First-principles data

compound; space group; system; functional; result
CdZnO2; R3m; -; DFT-LDA; calculated band gap 0.00 eV
beta-tridymite SiO₂; -; +1.6% [0001] uniaxial strain, lateral dimensions fixed; RPBE; lowest optical phonon at the zone centre (negative if imaginary) -97.37 cm⁻¹